DFT results

[vdW-DF-cx] trigonal Ga3InSe3S (P3m1, trigonal): conduction-band effective mass = 0.11 mₑ
[PBE+D3(BJ)] monoclinic PtZrS4 (P2/m, monoclinic), -1.5% uniaxial strain along [010]: a = 5.655 Å, lattice constant b = 3.554 Å, c-axis length = 5.846 Å, calculated density = 5.864 g/cm3, ⟨dNN⟩ = 2.446 Å, shortest bond length from Pt to its first coordination sphere = 2.413 Å
[PBE] hexagonal In3Ag3Mg2 (P-6m2, hexagonal), +2.4% biaxial strain in the (0001) plane: N(E) within ~0.2 eV of EF = 0.307 states/eV per atom, ΔE vs. the undeformed cell = 4.785 meV/atom, direction-averaged in-plane stress σip (positive for tension) = 1.589 GPa
[rev-vdW-DF2] trigonal FeBN2 (P-3m1, trigonal), at 8 GPa: mean atomic volume = 8.6 Å³ per atom
[LDA] hexagonal Ga3In2Sc3 (P-6m2, hexagonal), -1% uniaxial strain along [0001]: mean atomic volume = 19.7 Å³ per atom
[r2SCAN] orthorhombic VTa2Ti3N6 (Amm2, orthorhombic): N(E) within ~0.4 eV of EF = 0.437 states/eV per atom
[PBE+D3(BJ)] InNbS4 (P-6m2), +2% uniaxial strain along [11-20]: a = 3.394 Å, c-axis length = 11.93 Å, calculated density = 4.622 g/cm3, ⟨dNN⟩ = 2.540 Å, shortest bond length from Nb to its first coordination sphere = 2.483 Å, distance from Nb to its farthest first-shell neighbor = 2.498 Å
[HSE06@PBE] SnSe, freestanding sheet: calculated energy gap = 1.09 eV